{"compound": "Y4CdPdAg2", "space_group": "P4/mmm", "system": "m/n superlattice, m = 1, n = 1", "method": "PET-OMAD-S (machine-learned potential)", "isotropic shear modulus μ (Hill approximation) [GPa]": 28.25, "E_VRH [GPa]": 75.07, "isotropic Poisson ratio (VRH)": 0.329, "speed of sound (longitudinal, polycrystalline) [km s⁻¹]": 3.926, "transverse wave speed c_T in a polycrystalline solid [km s⁻¹]": 1.983, "Debye temperature Θ_D from the average sound velocity [K]": 233.3}
{"compound": "Sr2MnZnO2S2", "space_group": "P3m1", "method": "rSCAN", "remark": "doubtful: it includes the strain energy of another functional's geometry", "ΔH_f [eV/atom]": -2.09}
{"compound": "Ti2FeCoNi2GaAl", "space_group": "Pmm2", "system": "1 + 1 superlattice", "method": "SevenNet-0 (machine-learned potential)", "bulk modulus B [GPa]": 183}
{"compound": "CVMo", "space_group": "P-3m1", "system": "m/n superlattice, m = 2, n = 2", "method": "rev-vdW-DF2", "remark": "doubtful: it includes the strain energy of another functional's geometry", "ΔH_f [eV/atom]": -0.35}
{"compound": "NbMo2Ru3", "space_group": "P-6m2", "method": "GGA-PBEsol", "ΔH_f [eV/atom]": 0.06}
{"compound": "HfZrSn2S8", "space_group": "P21/m", "system": "2 + 2 superlattice", "method": "r²SCAN+D3(BJ)", "mean bond length at the Zr site for 6-fold coordination [Å]": 2.574, "mean bond length at the Hf site for 6-fold coordination [Å]": 2.553}
{"compound": "MgAlGaSe4", "space_group": "P222", "system": "m/n superlattice, m = 3, n = 3", "method": "HSE06", "mean bond length at the Ga site for 4-fold coordination [Å]": 2.432}
{"compound": "V4C2SnGe", "space_group": "P-6m2", "system": "m/n superlattice, m = 1, n = 1", "method": "r²SCAN", "density of electronic states g(E) within roughly 0.4 eV on either side of the Fermi level [states/eV per atom]": 0.689}
{"compound": "Pd2AgGa", "space_group": "P4/mmm", "method": "LDA", "density of electronic states g(E) within roughly 0.4 eV on either side of the Fermi level [states/eV per atom]": 0.300}
{"compound": "CaPt2BiSb", "space_group": "P21/m", "method": "PET-MAD-S 1.6 (machine-learned potential)", "ΔH_f [eV/atom]": -0.71}
{"compound": "Ca2Ag3Ga", "space_group": "R-3m", "method": "OFR2", "remark": "doubtful: it includes the strain energy of another functional's geometry", "ΔH_f [eV/atom]": -0.30}
{"compound": "La2NiPtCu4", "space_group": "Pm", "system": "m/n superlattice, m = 1, n = 1", "method": "PET-OMat-S (machine-learned potential)", "volume [A^3/atom]": 19.0}